DFT results

- glassy InGaZnO₄, Ga atom (with a share of the trapped electrons; neighbours O at 1.88, 1.89 and 1.90 Å; nearest metal Ga at 2.60 Å; 1.56 Å from the defect) at an O vacancy (charge 0; the missing O was bonded to 2 Ga and 1 Zn; nearest metals Ga at 1.6 Å, Ga at 1.6 Å, Zn at 2.0 Å, Zn at 3.8 Å and In at 3.8 Å): r²SCAN (remark: such values missed their lab check; a learned potential made the glass) nuclear quadrupole coupling constant C_Q of ⁷¹Ga 13.3 MHz, electric field gradient asymmetry parameter 0.29
- amorphous indium gallium zinc oxide with an atomic ratio of In:Ga:Zn = 1:3:2, Ga atom (bonded to 4 O; 3.80 Å from the defect) at interstitial H (charge -1; as a hydroxyl; nearest metals Ga at 2.4 Å, Zn at 2.6 Å, In at 2.9 Å, Zn at 3.0 Å and Zn at 3.0 Å): HSE06 on r2SCAN geometries (remark: such values missed their lab check; a learned potential made the glass; metals trap two of the electrons, and in HSE06 such forms are almost never as stable as charge +1; includes a lasting rearrangement of the glass) nuclear quadrupole coupling constant C_Q of ⁷¹Ga -14.1 MHz
- amorphous Ga2O3, Ga atom (bonded to 4 O; to 5 O without the defect; 3.34 Å from the defect) at an O vacancy (charge 0; the missing O was bonded to 3 Ga; nearest metals Ga at 1.3 Å, Ga at 1.7 Å, Ga at 3.0 Å, Ga at 3.2 Å and Ga at 3.3 Å): LAK on r2SCAN geometries (remark: such values missed their lab check; a learned potential made the glass; includes a lasting rearrangement of the glass) nuclear quadrupole coupling constant C_Q of ⁷¹Ga -15.3 MHz
- amorphous indium gallium zinc oxide with an atomic ratio of In:Ga:Zn = 1:1:2, Ga atom (bonded to 4 O; 2.62 Å from the defect) at interstitial H (charge -1; as a hydroxyl; nearest metals Ga at 2.3 Å, Zn at 2.4 Å, Zn at 2.5 Å, Ga at 2.6 Å and In at 2.8 Å): r²SCAN (remark: such values missed their lab check; a learned potential made the glass; metals trap two of the electrons, and in HSE06 such forms are almost never as stable as charge +1; includes a lasting rearrangement of the glass; the sign means little, as η is near 1) nuclear quadrupole coupling constant C_Q of ⁷¹Ga 11.7 MHz, electric field gradient asymmetry parameter 0.91
- amorphous In-Ga oxide (In:Ga = 1:2), Ga atom (bonded to 5 O; 3.64 Å from the defect) at an O vacancy (charge 0; the missing O was bonded to 4 Ga; nearest metals Ga at 1.8 Å, Ga at 2.1 Å, Ga at 2.3 Å, Ga at 2.3 Å and Ga at 3.2 Å): LAK on r2SCAN geometries (remark: such values missed their lab check; a learned potential made the glass) nuclear quadrupole coupling constant C_Q of ⁷¹Ga -15.9 MHz
- amorphous In-Ga-Zn oxide (In:Ga:Zn = 5:1:3), Ga atom (bonded to 4 O at 1.83 to 1.90 Å), defect-free, quenched sample 2: r²SCAN (remark: such values missed their lab check; a learned potential made the glass) nuclear quadrupole coupling constant C_Q of ⁷¹Ga 16.6 MHz, electric field gradient asymmetry parameter 0.29
- In-Ga-O in the amorphous phase (In:Ga at. ratio 1:5), Ga atom (bonded to 4 O; 3.54 Å from the defect) at an O vacancy (charge +2; the missing O was bonded to 4 Ga; nearest metals Ga at 2.2 Å, Ga at 2.2 Å, Ga at 2.5 Å, Ga at 2.7 Å and Ga at 3.5 Å): r²SCAN (remark: such values missed their lab check; a learned potential made the glass) nuclear quadrupole coupling constant C_Q of ⁷¹Ga -24.2 MHz, electric field gradient asymmetry parameter 0.27
- amorphous Ga-Zn oxide (Ga:Zn = 5:1), Ga atom (bonded to 5 O; 3.37 Å from the defect) at an O vacancy holding two H (charge +2; as one H on metal and a hydroxyl; the missing O was bonded to 2 Ga and 2 Zn; nearest metals Ga at 1.8 Å, Zn at 2.2 Å, Ga at 2.3 Å, Zn at 2.5 Å and Ga at 3.2 Å): HSE06 on r2SCAN geometries (remark: such values missed their lab check; a learned potential made the glass) nuclear quadrupole coupling constant C_Q of ⁷¹Ga -18.3 MHz
- amorphous indium gallium zinc oxide with an atomic ratio of In:Ga:Zn = 2:3:1, Ga atom (bonded to 5 O; 2.76 Å from the defect) at an O vacancy holding one H (charge +1; as H on metal; the missing O was bonded to 1 In and 2 Ga; nearest metals Ga at 1.7 Å, In at 2.0 Å, Ga at 2.8 Å, Ga at 2.9 Å and Ga at 3.3 Å): r²SCAN (remark: such values missed their lab check; a learned potential made the glass) nuclear quadrupole coupling constant C_Q of ⁷¹Ga -16.5 MHz, electric field gradient asymmetry parameter 0.75
- amorphous indium gallium zinc oxide with an atomic ratio of In:Ga:Zn = 1:4:1, Ga atom (bonded to 5 O; 3.03 Å from the defect) at interstitial H (charge +1; as a hydroxyl; nearest metals In at 2.4 Å, Ga at 2.5 Å, Ga at 2.6 Å, Ga at 2.8 Å and Ga at 3.0 Å): HSE06 on r2SCAN geometries (remark: such values missed their lab check; a learned potential made the glass) nuclear quadrupole coupling constant C_Q of ⁷¹Ga -10.7 MHz
- amorphous indium gallium zinc oxide with an atomic ratio of In:Ga:Zn = 3:1:1, Ga atom (bonded to 5 O; 2.96 Å from the defect) at interstitial H (charge -1; as a hydroxyl; nearest metals Zn at 2.3 Å, Zn at 2.5 Å, In at 2.5 Å, In at 2.8 Å and Ga at 3.0 Å): HSE06 on r2SCAN geometries (remark: such values missed their lab check; a learned potential made the glass; metals trap two of the electrons, and in HSE06 such forms are almost never as stable as charge +1; includes a lasting rearrangement of the glass) nuclear quadrupole coupling constant C_Q of ⁷¹Ga -16.6 MHz
- amorphous indium gallium zinc oxide with an atomic ratio of In:Ga:Zn = 4:1:1, Ga atom (bonded to 5 O at 1.90 to 2.07 Å), defect-free, melt-quenched sample 4: r2SCAN with semicore states (remark: such values missed their lab check; a learned potential made the glass) nuclear quadrupole coupling constant C_Q of ⁷¹Ga -12.4 MHz